Computed values

According to DFT (r2SCAN), Sc3AuAl3Sn2 in P-62m has a states at Fermi level with spin-orbit coupling of 0.68 per eV per atom.
At the DFT (r2SCAN) level, Mg2Cr3TiS8 in R-3m shows a magnetisation of 0.43 T.
According to r²SCAN+U shifted to the HSE06 gap, Li3MnNbO6 in C2 has an onset of direct absorption at 1 per μm of 3.97 eV, a calculated onset above band gap of 0.21 eV, an onset of direct absorption at 10 per μm of 4.25 eV, a direct absorption at 589 nm of 0.00 per μm and an efficiency of an ideal solar cell 0.5 μm thick by direct absorption of 0.0 %.
At the DFT (r2SCAN) level, CaYAgSn in F-43m shows a states at Fermi level with spin-orbit coupling of 0.38 per eV per atom.
At the DFT (r2SCAN) level, Co10SnB3 in Fm-3m shows an electrons per atom (filled shells, B 2p) of 2.8 and a band centre from the Fermi level (filled shells, B 2p) of -4.45 eV.
At the r²SCAN+U level, Ba3YFe2O9 in P-3m1 shows a log moment slope with log volume of 0.58 and a hydrostatic bulk modulus of 129 GPa.
At the DFT (r2SCAN) level, Hf2TiNi3PdAs4 in Pm shows a states at the Fermi level per eV per atom of its element (Hf 5d) of 0.15, a states at the Fermi level per eV per atom of its element (Ti 3d) of 0.36, a states at the Fermi level per eV per atom of its element (Ni 3d) of 0.14, a states at the Fermi level per eV per atom of its element (Pd 4d) of 0.052, a states at the Fermi level per eV per atom of its element (As 4s) of 0.004 and a states at the Fermi level per eV per atom of its element (As 4p) of 0.059.
According to DFT (r2SCAN), Er2WO6 in P2/c has a mean Bader charge (Er) of 2.25 e, a mean Bader charge (W) of 3.13 e and a mean Bader charge (O) of -1.27 e.